Sr5Zn (P4/mmm) by r²SCAN → G 9.1 GPa, tensile modulus 22.7 GPa, lateral contraction ratio ν 0.25, density 2.99 g/cm^3, B 15.1 GPa, universal elastic anisotropy index 0.79
Hg5At2 (C2/m) by r²SCAN+rVV10 → hole effective mass along b 0.28 m_e, effective hole mass along a direction tilted 3° from the normal to the a–b plane 0.59 m_e, effective mass of holes at 3° to the a-axis 2.0 m_e
(NH4)2BeF4 (Pnma) by r²SCAN+rVV10 → N–H nearest-neighbor distance 1.02 Å, Be–F nearest-neighbor distance 1.54 Å
Nb2Fe5SiB2 (P4/mbm) by r²SCAN → Nb 4d contribution to N(EF) in states per eV per Nb atom 0.27, Fe 3d contribution to N(EF) in states per eV per Fe atom 0.42, Si 3p contribution to N(EF) in states per eV per Si atom 0.045, B 2p contribution to N(EF) in states per eV per B atom 0.059